Computed values

[r²SCAN+rVV10] polar Pca2_1 ZrO₂(111) slab between the (0001) faces of two ruthenium electrodes shorted together, 6 cation planes thick, hcp Ru strained to fit the film, abrupt single-domain model, polarization counted from cubic fluorite, with 1/2 O added and 1/2 H added for each outermost cation at its top interface, polarized away from the top interface, at the interface that the polarization points away from (remark: not checked against measurements): areal density of contacts between zirconium in the film and ruthenium in the electrode = 17.5 per nm², shortest contact distance between film Zr and electrode Ru atoms = 3.46 Å, average length of interfacial contacts between Zr atoms of the film and Ru atoms of the electrode = 3.71 Å